DFT results

| formula | system | theory | remark | result |
|---|---|---|---|---|
| H-covered 4H-SiC(0001) with one adatom bound to each topmost Si | etch step (*C)SiH3 + *Si-H → *C-*Si + SiH4(g), where the two that stay were already bonded before the step (SiH4 leaving, with a neighbour's H; once the site has reacted with 2 H2), 0.98 nm² cell | r²SCAN+rVV10 | on the hexagonally stacked one of this polytype's two terraces; charges from the smooth valence density | Bader charge of the reacting C atom at the transition state -2.65 e; Bader charge of the reacting H atom at the transition state -0.74 e |
| bare Pt(111) facet | reaction OMe* → O* + CH3* (ligand's decomposition on a metal; following MeOH → OMe* + H), 1.07 nm² cell | r²SCAN+rVV10 | its electronic state is in doubt | Bader charge of the reacting C atom at the transition state 0.08 e; Bader charge of the reacting O atom at the transition state -0.77 e |